Crystal & Space group & Theory & E_form [eV atom⁻¹] \\
\hline
YAlC & Cmcm & DFT-r2SCAN & -0.3 \\